Simulation summary

1. ordered Si0.5Sn0.5 [Fm-3m]: GFN1-xTB (tight binding) relative energy E_rel (reference: Pmma structure) 299.3 meV atom⁻¹
2. CuRh [Pm-3m]: r²SCAN (remark: doubtful: it includes the strain energy of another functional's geometry) relative energy E_rel (reference: Pmma structure) 29.14 meV atom⁻¹
3. moissanite-6H (silicon carbide), initial space group P63mc: LAK (remark: doubtful: it includes the strain energy of another functional's geometry) relative energy E_rel (reference: Pmma structure) -922.2 meV atom⁻¹
4. Bi [Im-3m]: PET-MAD-S 1.6 (machine-learned potential) (remark: doubtful) relative energy E_rel (reference: Pmma structure) 164.4 meV atom⁻¹